Task: estimate the DFT-PBEsol result for BaSrTi₂O₆ [I4mm] (ε = +4.5% along [100], all other strain components zero).
Answer: electron effective mass 0.60 mₑ

Q: What does GW (G₀W₀@PBE) give for KLiHI [P4mm] (ε_biax = +3% in the (100) plane, all other strains zero)?
A: The calculated bandgap is 5.50 eV.

Q: What does rev-vdW-DF2 give for TaSi₂C₃ [Imm2]?
A: The longest C bond length in the first coordination shell is 1.811 Å.

Q: What does DFT-PBE give for Sc₂ZrAs₂Se₂ [Pmmm] ((001) in-plane biaxial strain of -1%)?
A: The calculated bandgap is 0.00 eV.

Q: What does DFT (LDA) give for SnCSi2O8 [C2]?
A: The harmonic mean of the directional hole effective masses is 3.129 mₑ.

Q: What does DFT-PBEsol give for Sr₃HfTi₂O₉ [P4/mmm] (-1.2% axial strain in the [001] direction) (remark: doubtful)?
A: The harmonic mean of the directional hole effective masses is 1.228 mₑ.

Task: estimate the DFT-PBEsol result for CoPtSi₂ [Pmc2₁] (ε_biax = +2.25% in the (001) plane, all other strains zero).
Answer: nearest-neighbor distance averaged over all atoms 2.323 Å, minimum first-shell distance around Si 2.293 Å and longest Si bond length in the first coordination shell 2.772 Å

Task: estimate the SCAN result for ordered Sc₀.₅In₀.₅N [Pmm2] ((001) in-plane biaxial strain of +0.75%) (remark: doubtful).
Answer: harmonic mean of the directional hole effective masses 0.832 mₑ

Q: What does HSE06@PBE give for Bi₂Al₄O₉ [Pbam] (under +2.25% shear between [001] and [010])?
A: The calculated bandgap is 3.98 eV.

Task: estimate the LDA+U result for GeTiO₄ [P6₃mc].
Answer: volume per atom 22.7 Å³/atom

Task: estimate the PET-OMat-S (machine-learned potential) result for TaSb₂BiO₁₀ [Amm2].
Answer: lowest zone-centre optic mode frequency (negative when imaginary) 60.78 1/cm

Q: What does DFT-PBE give for Ba₂ZrPbO₆ [P4/mmm] (constrained to the Ba₂ZrTiO₆ lattice)?
A: The electron effective mass is 0.24 mₑ.

Q: What does DFT-PBEsol give for Mn₃SeTe₂ [P3̄m1]?
A: The volume per atom is 20.4 Å³/atom.

Q: What does DFT-PBEsol give for Ag₅FCl₄ [I4/mmm] (constrained to the Ag₅FBr₄ lattice)?
A: The nearest-neighbor distance averaged over all atoms is 2.605 Å and the mean distance between the chlorine site and the 5 closest atoms is 2.732 Å.

Task: estimate the DFT-PBEsol result for NbN [Fm-3m] (remark: without LO-TO splitting).
Answer: maximum zone-center phonon frequency (no LO-TO splitting) 405 1/cm

Task: estimate the DFT-PBEsol result for InSbAlAs₃ [Imm2] (constrained to the InGaAlAs₃ lattice).
Answer: nearest-neighbor distance averaged over all atoms 2.472 Å and mean distance between the antimony site and the 4 closest atoms 2.652 Å

Q: What does r2SCAN+rVV10 give for GeS [P6₃/mmc] (remark: doubtful: it includes the strain energy of another functional's geometry)?
A: The total-energy difference E − E_Cmcm is 135.6 meV per atom.

Task: estimate the PET-OMAD-S (machine-learned potential) result for GaAl₂PAs₂ [P3m1].
Answer: volume per atom 22.0 Å³/atom

Task: estimate the DFT-PBEsol result for Ru₂NiCu₂ [Immm] (constrained to the Co₂NiCu₂ lattice).
Answer: D(E) averaged from about 0.2 eV below to about 0.2 eV above EF 0.654 states/eV per atom

Task: estimate the DFT (LDA) result for ordered TiSi₀.₅Ge₀.₅ [Pmmm].
Answer: D(E) averaged from about 0.2 eV below to about 0.2 eV above EF 0.584 states/eV per atom and average Fermi velocity 3.813 10⁵ m/s

Task: estimate the DFT-HSE06 result for Ga4Sb3Bi [P-4m2] (remark: doubtful: the k-mesh, or the interpolation on it, may be too coarse).
Answer: calculated smallest valence-to-conduction band gap at the same k-point 0.158 eV

Q: What does HSE06@PBE give for wurtzite ZnO [P63mc]?
A: The calculated smallest valence-to-conduction band gap at the same k-point is 2.564 eV.
Experimentally, it has a band gap of 3.2 eV (wurtzite).

Task: estimate the DFT-PBEsol result for WIr [Pm-3m].
Answer: D(E) averaged from about 0.2 eV below to about 0.2 eV above EF 1.607 states/eV per atom and average Fermi velocity 4.428 10⁵ m/s

Q: What does rev-vdW-DF2 give for ordered WSe₁.₅Te₀.₅ [P3m1] ((0001) in-plane biaxial strain of +2%)?
A: The volume per atom is 22.4 Å³/atom.